{"compound": "TiNbW₂N₄", "space_group": "Amm2", "method": "AM05", "N(E) within ~0.2 eV of EF [states/eV per atom]": 0.274}
{"compound": "CuAu2Zn3", "space_group": "P4/mmm", "method": "LDA", "N(E) within ~0.2 eV of EF [states/eV per atom]": 0.240}
{"compound": "TaMoSe3Te", "space_group": "P3m1", "method": "PBEsol+SOC", "N(E) within ~0.2 eV of EF [states/eV per atom]": 0.447}
{"compound": "TaWN₂", "space_group": "Pmc2₁", "system": "at the lattice parameters of TaNbN₂", "method": "PBEsol", "N(E) within ~0.2 eV of EF [states/eV per atom]": 0.669}